Computed values

With vdW-DF3-opt2, we obtain for a (100)-oriented AgLaSe₃Sr surface (space group P2₁/m, monoclinic) (22.9 Å thick) an ionisation energy of 5.36 eV.

Calculations on the point defect Ti_Au⁰ in AuPtTi₆ (space group Pm3̄, cubic) (32-site supercell, all Δμ = 0 relative to the elemental phases) with PET-OMAD-S (machine-learned potential) yield a formation enthalpy of 1.99 eV.

Calculations on a (010)-oriented Al₂C₃Th₂ surface (space group Pnnm, orthorhombic) (17.3 Å thick) with optPBE-vdW yield a density of states N(E) averaged over approximately E_F ± 0.2 eV of 0.244 states/eV per atom.

With DFT-PBEsol, we obtain for AlGe₃Rh₄Y₂ (space group P4̄m2, tetragonal) a density of states N(E) averaged over approximately E_F ± 0.4 eV of 0.579 states/eV per atom, a polycrystalline shear modulus in the Voigt-Reuss-Hill approximation of 35.38 GPa, an E_VRH of 98.53 GPa, an elastic stiffness coefficient c11 of 177.1 GPa, an elastic stiffness coefficient c12 of 142.9 GPa and an elastic stiffness coefficient c13 of 134.0 GPa.

Calculations on Ge₃La₂Pt₂Si (space group Amm2, orthorhombic) with DFT-PBEsol yield a formation energy of -0.98 eV atom⁻¹.

With DFT (r2SCAN), we obtain for the point defect Zr_Nb in sulvanite Cu₃NbTe₄ (substitution level 1/4) a calculated max. energy gap near E_F of 1.113 eV and a calculated occupied-unoccupied gap of 0.000 eV.

Calculations on a (100)-oriented CN₂O₃Ti₆ surface (space group C2/m, monoclinic) (12.8 Å thick) with DFT (r2SCAN) yield a density of states N(E) averaged over approximately E_F ± 0.2 eV of 0.460 states/eV per atom.

With SOGGA, we obtain for the point defect Hᵢ⁰ in AlCaCu₂ (space group R3̄m, rhombohedral) (32-site supercell, all Δμ = 0 relative to the elemental phases) (remark: doubtful: it includes the strain energy of another functional's geometry) a formation enthalpy of -0.39 eV.

Calculations on a (100)-oriented CuNiSi₂Zr surface (space group I4̄m2, tetragonal) (7.4 Å thick) with r2SCAN+rVV10 yield a γ_surf of 2.48 J m-2.

With r2SCAN+SOC, we obtain for a neutral Ge-on-Si antisite (site 3 of 4) in Si2CGe (space group Pmc21) (32-atom cell) a density of states N(E) averaged over approximately E_F ± 0.4 eV of 0.068 states/eV per atom.

Calculations on the (010) surface of CoFe (space group Cmme) (7.9 Å film) with DFT-PBEsol yield a total magnetic moment per atom of 2.21 μB per atom.

Calculations on the point defect Agᵢ⁰ in Ag₆BaSr₂ (space group P6/mmm, hexagonal) (27-site supercell, all Δμ = 0 relative to the elemental phases) with hybrid DFT (HSE06) (remark: doubtful: it includes the strain energy of another functional's geometry) yield a formation enthalpy of 0.66 eV.